Calculated properties

Within G₀W₀@r2SCAN + r2SCAN relaxation energies, substitutional Cd on the Y site (Cd(Y)) in rhombohedral yttrium oxyfluoride (remark: the carriers may be the host's own; a charge may not be stable; the host's gap may be too narrow; not converged with the cell's size; not checked against measurements) is found to have a (1−/3−) thermodynamic transition level above the valence band edge of 6.73 eV.

Within DFT-r2SCAN, a complex of N on a lattice site and C on a lattice site (N(Ge)–C(Ge)) in germanium-I (total spin moment of 0 μB in the -1 charge state and 1 μB in the -2 charge state, with a metastable structure in the -1 charge state) (remark: it has rearranged away from the named sites; one charge is never the lowest (negative U); depends on the cell's size) is found to have a ΔQ in the one-dimensional configuration coordinate diagram (-1/-2) of 1.53 amu^½ Å and a ΔR_max between charge states -1 and -2 of 0.07 Å.

A complex of substitutional W on the Hf site and substitutional Si on the Hf site (W(Hf)–Si(Hf)) in monoclinic hafnium dioxide (P2_1/c, No. 14) (N↑ − N↓ equivalent to 1 μB at q = +3 and 0 μB at q = +2) was studied in DD-r2SCAN (remark: the same atoms are lower as another defect), where its ΔQ in the one-dimensional configuration coordinate diagram (+3/+2) equals 3.42 amu^½ Å and its ΔR_max between charge states +3 and +2 equals 0.21 Å.

A complex of substitutional Zr on the La site and substitutional F on the O site (Zr(La)–F(O)) in hexagonal lanthanum(III) oxide (charge +1, spin 1/2, on the O site with 6 La at a mean 2.73 Å, about C1 symmetry, nucleus: La with 7 O at 2.31 to 2.80 Å, 3.73 Å from the atom with the most spin) was studied in DFT-HSE06, where its spin-up minus spin-down electron count in the atom's Voronoi cell equals 0.008 electrons, its PAW-sphere s spin population of the atom equals 0.001 electrons, its d-orbital spin population in the atom's PAW sphere equals 0.004 electrons and its f-electron spin density integrated over the atomic PAW sphere equals 0.002 electrons.